HfSiC2 [#156]; PW91; energy of formation -0.12 eV/atom
rhombohedral AgTaO3 [#161]; PBE; energy of formation -2.00 eV/atom
PtCoSi4 [R-3m]; LAK (remark: doubtful: it includes the strain energy of another functional's geometry); energy of formation -0.27 eV/atom
Hf3W3Al2C4 [#156]; PBEsol; energy of formation -0.50 eV/atom
Al3NP2 [#156]; PBE; energy of formation -0.58 eV/atom
KNbSe3 [#160]; r²SCAN; energy of formation -0.97 eV/atom
RbW2O6 [Fm-3m]; PBEsol; energy of formation -2.20 eV/atom
SiGa [#119]; PBEsol; energy of formation 0.20 eV/atom